First-principles data

At the HISS level, TlScF₆ (space group R3̄) (at 10 GPa) shows a computed band gap of 7.38 eV. At the HSE06 level, ScPtPdIn (space group F-43m) (-3.6% biaxial strain in the (111) plane) shows a computed band gap of 0.00 eV. As measured, unstrained HfGe2 (Cmcm) has a band gap of 0 eV (a metal, no gap). At the HSE06 level, HfGe2 (space group Cmcm) (+2% uniaxial strain along [001]) shows a computed band gap of 0.00 eV. In the lab, WO3 (P21/c) shows a band gap of 2.6 eV (n-type). According to DSH, WO3 (space group Pbcn) (+0.5% uniaxial strain along [100]) has a computed band gap of 3.61 eV. At the HSE06 level, VRuCoSi₃ (space group R3m) (at 6 GPa) shows a computed band gap of 0.00 eV. At the MS1 level, Rh3MgIn2 (space group P-3m1) shows a computed band gap of 0.00 eV. According to HSE12, cesium metaniobate (space group R3m) has a computed band gap of 5.29 eV. At the HSE06 level, MgPdCuGa (space group F4̄3m) shows a computed band gap of 0.00 eV. According to B3PW91, Zn6SeTe5 (space group P-4m2) has a computed band gap of 2.49 eV. According to HSE06, TaNb₂Mo₅ (space group I4/mmm) (-1.5% biaxial strain in the (001) plane) has a computed band gap of 0.00 eV. According to HSE06, InGa2AlSb2As2 (space group Cm) has a computed band gap of 0.84 eV. At the HSE06 level, NiSn₂ (space group Pnnm) (remark: doubtful: it relaxed to a cell whose proportions differ from the given one's by over 8%) shows a computed band gap of 0.00 eV. According to HSEsol, Zn4STe3 (space group R3m) has a computed band gap of 1.35 eV. Experimentally, unstrained BeSe (F-43m) has a band gap of 4.2 eV. At the DD-r2SCANH level, wurtzite beryllium selenide (+1.5% shear strain between [1-100] and [11-20]) shows a computed band gap of 4.58 eV. At the DD-RSH-CAM level, RbScO₂ (space group I4̄2d) (at 3 GPa) shows a computed band gap of 7.14 eV. At the PBEsol level, CaMnF6 (space group R-3) shows a computed band gap of 2.42 eV. According to HSE06, Ta₂CoAl₃ (space group R3̄m) (at 7.5 GPa) has a computed band gap of 0.00 eV. According to BEEF-vdW, Pt5S3Se5Te2 (space group P3m1) (at 6 GPa) has a computed band gap of 0.00 eV. According to PBEsol+SOC, ordered Ba₀.₅Sr₀.₅S₀.₂₅Se₀.₇₅ (space group Pmmm) has a computed band gap of 1.90 eV. Measurements on unstrained MgSiN2 (Pna21) find a band gap of 5.6 eV (X-ray emission and absorption). According to PBEsol, chalcopyrite magnesium silicon nitride (+1% biaxial strain in the (001) plane) has a computed band gap of 3.42 eV. At the TASK level, Al2Ag2Se3S (space group Cm) (at 2 GPa) shows a computed band gap of 2.18 eV. Measurements on unstrained SiO2 (amorphous, fused silica) find a band gap of 9.0 eV (298 K). According to r2SCANh, beta-cristobalite silicon(IV) oxide (space group I4̄2d) (+1.6% biaxial strain in the (001) plane, other dimensions held) has a computed band gap of 7.31 eV. At the HSE06+D3 level, IBrCl2 (space group P-1) (at 8 GPa) shows a computed band gap of 2.09 eV. At the LDA level, Ba2HfO4 (space group I4/mmm) (on the lattice of Ba2GeO4) shows a computed band gap of 3.09 eV. According to PBEsol, PbMg₂ZnSeTe₃ (space group Amm2) (on the lattice of HgMg2ZnSeTe3) has a computed band gap of 0.00 eV. According to DD-r2SCANH, ordered ZnSi₀.₅Ge₀.₅Se₃ (space group R3) (+1.5% uniaxial strain along [0001], other dimensions held) has a computed band gap of 1.07 eV. At the LDA level, GaBP2 (space group R3m) (+1.5% biaxial strain in the (10-10) plane, other dimensions held) shows a computed band gap of 0.22 eV. According to PBEsol, ordered Sc₀.₆Al₀.₄N (space group I4/mmm) has a computed band gap of 0.17 eV. At the r2SCAN level, Fe3Ge (space group Pm-3m) (-3% uniaxial strain along [111], other dimensions held) shows a computed band gap of 0.00 eV. At the mBEEF level, PbBiVO5 (space group P-1) (-1.5% uniaxial strain along [001]) shows a computed band gap of 2.99 eV. According to evGW0@PBEsol, Cu₂CdGeSeS₃ (space group P1) has a computed band gap of 0.99 eV. According to PBE0, Zr₂TiPt₃GeSi₂ (space group Imm2) (+1.5% shear strain between [010] and [001]) has a computed band gap of 2.30 eV.